Computed values

| formula | symmetry | system | method | remark | result |
|---|---|---|---|---|---|
| CaSi | Cmcm | 0.2 at.% excess Ca | PBEsol + transition-state theory with r2SCAN vibrations | the same calculation in r2SCAN missed its lab check on diffusion in compounds; a lower path may exist | Arrhenius activation energy at 300 °C of the net-transport (not tracer) diffusivity of Si (along a) 2.86 eV; log10 of the net-transport (not tracer) diffusivity of Si in cm²/s at 100 °C (along a) -40.6; log10 of the net-transport (not tracer) diffusivity of Si in cm²/s at 300 °C (along a) -27.0; log10 of the net-transport (not tracer) diffusivity of Si in cm²/s at 400 °C (along a) -23.3 |
| NiSi | Pnma | stoichiometric crystal | RPBE + transition-state theory with r2SCAN vibrations | the same calculation in r2SCAN missed its lab check on diffusion in compounds; a lower path may exist | Arrhenius activation energy at 300 °C of the net-transport (not tracer) diffusivity of Si (along b) 2.16 eV; log10 of the net-transport (not tracer) diffusivity of Si in cm²/s at 100 °C (along b) -31.5; log10 of the net-transport (not tracer) diffusivity of Si in cm²/s at 300 °C (along b) -21.3; log10 of the net-transport (not tracer) diffusivity of Si in cm²/s at 400 °C (along b) -18.5 |
| ScSi | Cmcm | 0.2 at.% excess Sc | PBEsol + transition-state theory with r2SCAN vibrations | the same calculation in r2SCAN missed its lab check on diffusion in compounds; a lower path may exist | Arrhenius activation energy at 300 °C of the net-transport (not tracer) diffusivity of Si (along b) 3.68 eV; log10 of the net-transport (not tracer) diffusivity of Si in cm²/s at 100 °C (along b) -51.3; log10 of the net-transport (not tracer) diffusivity of Si in cm²/s at 300 °C (along b) -34.0; log10 of the net-transport (not tracer) diffusivity of Si in cm²/s at 400 °C (along b) -29.2 |